First-principles data

When Ti4Ta7Mn (space group P4/mmm) is calculated with r2SCAN, the modulus of elasticity in shear is 47 GPa and the elastic modulus is 127 GPa.